Calculated properties

Calculations on an O atom (of a hydroxyl; neighbours Ga at 1.85 Å (which has 4 O), Ga at 1.99 Å (5 O); H at 0.982 Å; 0.98 Å from the defect) at interstitial H (charge +1; as a hydroxyl; nearest metals Ga at 2.3 Å, Zn at 2.5 Å, Zn at 2.6 Å, Ga at 2.6 Å and Zn at 2.8 Å) in amorphous InGaZnO4 cooled from the melt at 270 K/ps (1 eV broadening, energy scale calibrated to ZnO's measured peak) with LAK with a full core hole on r2SCAN geometries (remark: such values missed their lab check; a learned potential made the glass; includes a lasting rearrangement of the glass) yield a leading-edge position of the O K-edge XAS at σ_abs = 0.25 Mb of 533.86 eV, an intensity-weighted mean energy of the O K-edge absorption (528–548 eV) of 539.99 eV, an O K-edge XAS peak position (1st of 3 peaks) of 536.2 eV, an O K-edge photoabsorption peak location (no. 2 of 3) of 539.8 eV and an O K-edge XANES peak position (peak 3 of 3) of 546.0 eV. With r2SCAN with half a core hole, we obtain for an O atom (neighbours Zn at 1.91 Å (which has 4 O), Zn at 1.98 Å (5 O), In at 2.07 Å (6 O), Zn at 2.12 Å (5 O)) in a-InZnO (In:Zn = 1:2) (defect-free, quenched sample 2, 1 eV broadening, energy scale calibrated to ZnO's measured peak) (remark: such values missed their lab check; a learned potential made the glass) a leading-edge position of the O K-edge XAS at σ_abs = 0.25 Mb of 531.94 eV, an intensity-weighted mean energy of the O K-edge absorption (528–548 eV) of 538.93 eV, an O K-edge XAS peak position (1st of 3 peaks) of 533.9 eV, an O K-edge photoabsorption peak location (no. 2 of 3) of 537.5 eV and an O K-edge XANES peak position (peak 3 of 3) of 539.1 eV. Calculations on an O atom (neighbours Zn at 1.88 Å (which has 4 O), Zn at 2.04 Å (4 O), In at 2.12 Å (6 O), Zn at 2.14 Å (5 O)) in amorphous In-Ga-Zn-O (In:Ga:Zn = 1:1:2) (defect-free, quenched sample 6, 1 eV broadening, energy scale calibrated to ZnO's measured peak) with LAK with a full core hole on r2SCAN geometries (remark: such values missed their lab check; a learned potential made the glass) yield a leading-edge position of the O K-edge XAS at σ_abs = 0.25 Mb of 531.88 eV, an intensity-weighted mean energy of the O K-edge absorption (528–548 eV) of 538.32 eV, an O K-edge XAS peak position (1st of 4 peaks) of 534.0 eV, an O K-edge photoabsorption peak location (no. 2 of 4) of 535.6 eV, an O K-edge XANES peak position (peak 3 of 4) of 537.8 eV and an O K-edge XANES peak energy (peak 4 of 4) of 544.8 eV. With r2SCAN with half a core hole, we obtain for an O atom (neighbours Zn at 1.90 Å (which has 4 O), Zn at 1.99 Å (4 O), In at 2.14 Å (6 O), In at 2.42 Å (6 O)) in amorphous In-Ga-Zn-O (In:Ga:Zn = 3:2:1) (defect-free, quenched sample 7, 1 eV broadening, energy scale calibrated to ZnO's measured peak) (remark: such values missed their lab check; a learned potential made the glass) a leading-edge position of the O K-edge XAS at σ_abs = 0.25 Mb of 531.50 eV, an intensity-weighted mean energy of the O K-edge absorption (528–548 eV) of 538.69 eV, an O K-edge XAS peak position (1st of 3 peaks) of 533.9 eV, an O K-edge photoabsorption peak location (no. 2 of 3) of 537.3 eV and an O K-edge XANES peak position (peak 3 of 3) of 542.4 eV. Calculations on an O atom (of a hydroxyl; neighbours Zn at 1.91 Å (which has 4 O), In at 2.30 Å (6 O); H at 0.976 Å; 0.98 Å from the defect) at interstitial H (charge +1; as a hydroxyl; nearest metals Zn at 2.4 Å, In at 2.6 Å, In at 2.8 Å, In at 2.9 Å and In at 3.0 Å) in a-InZnO (In:Zn = 2:1) (1 eV broadening, energy scale calibrated to ZnO's measured peak) with r2SCAN with a full core hole (remark: such values missed their lab check; a learned potential made the glass; the structure isn't a minimum in HSE06) yield a leading-edge position of the O K-edge XAS at σ_abs = 0.25 Mb of 532.90 eV, an intensity-weighted mean energy of the O K-edge absorption (528–548 eV) of 539.30 eV, an O K-edge XAS peak position (1st of 2 peaks) of 537.3 eV and an O K-edge photoabsorption peak location (no. 2 of 2) of 539.7 eV.